| Compound | Space group | Case | Method | Effective mass of electrons [m0] |
|---|---|---|---|---|
| AuCu$_{3}$O$_{2}$ | #166 | pressurized to 2.5 GPa | BLYP | 0.90 |